Computed values

r2SCAN meta-GGA run on hexagonal Sc₂Fe₃Al (P6₃/mmc, hexagonal) finished: average vacancy-set energy = 2.46 eV
r2SCAN meta-GGA run on orthorhombic La₅In₂Bi₂ (Cmce, orthorhombic) finished: average vacancy-set energy = 1.55 eV
r2SCAN meta-GGA run on rhombohedral Co₄AlGe₃ (R3, rhombohedral) finished: average vacancy-set energy = 0.59 eV
r2SCAN meta-GGA run on Rh4Cu (R-3m) finished: average vacancy-set energy = 1.70 eV
r2SCAN meta-GGA run on monoclinic Hf₄NiGe₄ (C2/m, monoclinic) finished: average vacancy-set energy = 1.63 eV
r2SCAN meta-GGA run on cubic YGa (Pm3̄m, cubic) finished: average vacancy-set energy = 0.89 eV
r2SCAN meta-GGA run on orthorhombic Hf₂ZnAl₅ (Pbam, orthorhombic) finished: average vacancy-set energy = 0.93 eV
r2SCAN meta-GGA run on orthorhombic ScFe₁₀Si₂ (Immm, orthorhombic) finished: average vacancy-set energy = 1.94 eV
r2SCAN meta-GGA run on La3MgAl2 (P-3m1) finished: average vacancy-set energy = 0.89 eV
r2SCAN meta-GGA run on monoclinic Tb₂Er₃Ge₄ (P2₁/c, monoclinic) finished: average vacancy-set energy = 1.81 eV
r2SCAN meta-GGA run on rhombohedral NaYZn₁₇ (R3m, rhombohedral) finished: average vacancy-set energy = 0.69 eV
r2SCAN meta-GGA run on MnCoGa (P-3m1) finished: average vacancy-set energy = 0.68 eV
r2SCAN meta-GGA run on Zr3Ga3Al (Cmcm) finished: average vacancy-set energy = 2.32 eV
r2SCAN meta-GGA run on orthorhombic La₂Al₂Ge (Cmcm, orthorhombic) finished: average vacancy-set energy = 1.84 eV
r2SCAN meta-GGA run on LaAg5Cd7 (Imm2) finished: average vacancy-set energy = 0.78 eV
r2SCAN meta-GGA run on tetragonal W₅Si₃ finished: average vacancy-set energy = 0.73 eV